Task: estimate the GGA-PBEsol result for Lu7Zr8N16 in R-3m.
Answer: cell volume per atom 12.4 Å3/atom